Calculated properties

| Crystal | System | Method | Remark | log10 of the equilibrium fractional coverage by the intact molecule at 250 °C, ignoring reactions |
|---|---|---|---|---|
| clean Ru(0001) | (cyclopentadienyl)tris(dimethylamido)hafnium adsorbed, 1.01 nm² cell, gas at 10 Pa | transition-state theory on r²SCAN+rVV10 | crowded by its periodic images | 0.0 |
| amorphous SiO$_{2}$ surface bearing 4.1 OH groups per nm² | trichloro(cyclopentadienyl)hafnium adsorbed on a full inhibitor layer of (dimethylamino)trimethylsilane (bound by SiMe3(NMe2) + H* → SiC3H9* + C2H7N; 2.8 per nm²), less one molecule per cell,, 1.45 nm² cell, gas at 10 Pa | transition-state theory on HSE06-D3(BJ)//r²SCAN+rVV10 | not checked against measurements; one patch of a glass that a learned potential made; the slab has a lower form; with estimated vibrations | -6.4 |
| clean W(110) | dicarbonyl(methylcyclopentadienyl)(nitrosyl)molybdenum adsorbed, 1.13 nm² cell, gas at 10 Pa | transition-state theory on rev-vdW-DF2//r²SCAN+rVV10 | this method missed its lab check on desorption; the adsorbed molecule has a nearly broken bond | 0.0 |
| β-Si$_{3}$N$_{4}$(0001) surface terminated with 6.0 OH nm⁻² and 6.0 NH nm⁻² | bis(tert-butylimido)bis(dimethylamido)molybdenum adsorbed, 1.50 nm² cell, gas at 10 Pa | transition-state theory on ωB97M-V//r²SCAN+rVV10 | not checked against measurements; the slab has a lower form | -6.2 |
| amorphous HfO$_{2}$ surface bearing 6.7 OH groups per nm² | dimethylbis(methylcyclopentadienyl)hafnium adsorbed on a full inhibitor layer of (dimethylamino)trimethylsilane (bound by SiMe3(NMe2) + H* → SiC3H9* + C2H7N; 2.5 per nm²), less one molecule per cell,, 1.19 nm² cell, gas at 10 Pa | transition-state theory on r²SCAN+rVV10 | not checked against measurements; one patch of a glass that a learned potential made; with estimated vibrations | -5.2 |